First-principles data

| formula | system | theory | remark | result |
|---|---|---|---|---|
| dried amorphous SiO2 substrate with exposed, strained silicon sites and 1.4 × 10¹⁴ free OH groups per cm² | surface Si atom (bonded to 3 O, and to C of the adsorbate; 1.4 Å below the adsorbate-free surface's top heavy atom) beside reacted AlMe2Cl (split into CH3AlCl (on O) and CH3 (on Si)), adsorption density 0.69 nm⁻² | r²SCAN on r²SCAN+rVV10 geometries | one small patch, and a learned potential made the glass; the surface is metastable, as it has a lower form; other products may be lower | Bader charge of Si (ground state) 3.12 e; Bader charge of Si (with the core hole, counting its charge) 3.05 e |
| clean (100) surface of silicon with p(2×2) ordering of buckled dimers | surface Si atom (bonded to 3 Si, and to Pt of the adsorbate; 0.2 Å below the adsorbate-free surface's top heavy atom) beside reacted Pt(MeCp)Me3 (split into C8H13Pt (on Si) and CH3 (on Si)), adsorption density 0.85 nm⁻² | r²SCAN on r²SCAN+rVV10 geometries | other products may be lower | Bader charge of Si (ground state) 0.25 e; Bader charge of Si (with the core hole, counting its charge) -1.11 e |
| clean (0001) surface of β-Si3N4 | surface Si atom (bonded to 3 N, and to C of the adsorbate; 0.3 Å below the adsorbate-free surface's top heavy atom; one of 2 alike) beside intact adsorbed AlMe3, adsorption density 0.67 nm⁻² | r²SCAN on r²SCAN+rVV10 geometries | the surface is metastable, as it has a lower form; at best metastable, as a reacted form is lower | Bader charge of Si (ground state) 2.99 e; Bader charge of Si (with the core hole, counting its charge) 2.70 e; range of the initial-state Si 2p3/2 shifts over the like atoms (highest less lowest) 0.28 eV |